* reaction Ru(cymene)(chd)(g) + 2 CH3CH(CH3)OH(g) → Ru(s) + C6H6(g) + 2 CH3C(CH3)O(g) + 5 C2H4(g), chd: 1,3-cyclohexadiene, cymene: p-cymene: rev-vdW-DF2 (remark: this method missed its lab check, putting depositions too far uphill) electronic reaction energy 3.73 eV, reaction free energy with each gas at 1 bar (200 °C) -0.94 eV, reaction free energy with each gas at 1 bar (300 °C) -1.81 eV, reaction free energy with each gas at 1 bar (400 °C) -2.66 eV
* deposition reaction Co(CO)4 + 2 SiHCl3 + 2 H2 → CoSi2 + 4 CO + 6 HCl (solid CoSi2, all other species gaseous): optB88-vdW//rev-vdW-DF2 (remark: this method missed its lab check, putting depositions too far uphill) electronic reaction energy 5.83 eV, reaction free energy with each gas at 1 bar (200 °C) 2.44 eV, reaction free energy with each gas at 1 bar (300 °C) 1.78 eV, reaction free energy with each gas at 1 bar (400 °C) 1.13 eV
* reaction Ir(acac)(CO)2(g) + SiH2Cl2(g) → IrSi(s) + CH3C(O)CHCCH2(g) + 1/2 CO2(g) + 3/2 CO(g) + 2 HCl(g) + 1/2 H2O(g), acac: acetylacetonate: RPBE//rev-vdW-DF2 (remark: this method missed its lab check, putting depositions too far uphill) electronic reaction energy 2.56 eV, reaction free energy with each gas at 1 bar (200 °C) -0.14 eV, reaction free energy with each gas at 1 bar (300 °C) -0.65 eV, reaction free energy with each gas at 1 bar (400 °C) -1.16 eV
* the reaction 5 MoF6(g) + 13 SiH3CH3(g) → Mo5Si3(s) + 10 SiF3CH3(g) + 39/2 H2(g) + 3 CH3(g): RPBE//rev-vdW-DF2 (remark: this method missed its lab check, putting depositions too far uphill) electronic reaction energy -28.23 eV, reaction free energy with each gas at 1 bar (200 °C) -36.68 eV, reaction free energy with each gas at 1 bar (300 °C) -38.26 eV, reaction free energy with each gas at 1 bar (400 °C) -39.88 eV
* reaction 11 Al3Ti(s) + Ti(C6H6)2(g) → 12 TiC(s) + 33 Al(s) + 6 H2(g): r²SCAN+rVV10//rev-vdW-DF2 (remark: this method missed its lab check, putting depositions too far uphill) electronic reaction energy -5.53 eV, reaction free energy with each gas at 1 bar (200 °C) -10.39 eV, reaction free energy with each gas at 1 bar (300 °C) -11.07 eV, reaction free energy with each gas at 1 bar (400 °C) -11.76 eV
* reaction 3 MoO2Br2(g) + 5 Si2Cl6(g) + 15 H2(g) → Mo3Si(s) + 3 SiBr2(g) + 6 SiO(g) + 30 HCl(g): r²SCAN+rVV10//rev-vdW-DF2 (remark: this method missed its lab check, putting depositions too far uphill) electronic reaction energy 35.13 eV, reaction free energy with each gas at 1 bar (200 °C) 22.73 eV, reaction free energy with each gas at 1 bar (300 °C) 20.24 eV, reaction free energy with each gas at 1 bar (400 °C) 17.80 eV
* Mo(PF3)6(g) + 6 (CH3)2NNH2(g) → Mo(s) + 12 HCN(g) + 6 PH3(g) + 18 HF(g): optB88-vdW//rev-vdW-DF2 (remark: this method missed its lab check, putting depositions too far uphill) electronic reaction energy 29.30 eV, reaction free energy with each gas at 1 bar (200 °C) 4.54 eV, reaction free energy with each gas at 1 bar (300 °C) 0.10 eV, reaction free energy with each gas at 1 bar (400 °C) -4.34 eV
* reaction IrF6(g) + 7 AlI3(g) → IrAl(s) + 6 AlFI2(g) + 9/2 I2(g): r²SCAN+rVV10//rev-vdW-DF2 (remark: this method missed its lab check, putting depositions too far uphill) electronic reaction energy -6.54 eV, reaction free energy with each gas at 1 bar (200 °C) -8.34 eV, reaction free energy with each gas at 1 bar (300 °C) -8.69 eV, reaction free energy with each gas at 1 bar (400 °C) -9.05 eV